First-principles data

PaPtCu (P6₃/mmc); r²SCAN; g(E_F): 0.62 per eV per atom